Calculated properties

Within PBE0-D3(BJ)//ωB97X-D3(BJ), the gas-phase dissociative electron attachment e⁻ + SiCl2(OEt) → SiCl(OEt)⁻ + Cl (remark: not checked against measurements) is found to have a thermochemical reaction threshold ΔE(0 K) of 2.31 eV.
Within PBE0-D3(BJ)//ωB97X-D3(BJ), the gas-phase dissociative ionization e⁻ + GaH3(CO) → GaH2(CO) + H⁺ + 2 e⁻ (remark: not checked against measurements) is found to have a thermochemical reaction threshold ΔE(0 K) of 16.57 eV.
Within CCSD(T)//ωB97X-D3(BJ), dissociative ionization of gaseous CH$_{2}$FCHF into CH$_{2}$FCH + F⁺ + 2 e⁻ by electron impact (parent molecule: 1,2-difluoroethyl radical) (remark: not checked against measurements; a ground state's spin is unsure) is found to have a thermochemical reaction threshold ΔE(0 K) of 22.49 eV.
Within B2GP-PLYP-D3(BJ)//ωB97X-D3(BJ), the gas-phase dissociative ionization e⁻ + CoCp(CO)(NH3) → CoCp(CO)⁺ + NH3 + 2 e⁻ (remark: not checked against measurements; a ground state's spin is unsure; spin-contaminated) is found to have a thermochemical reaction threshold ΔE(0 K) of 7.59 eV.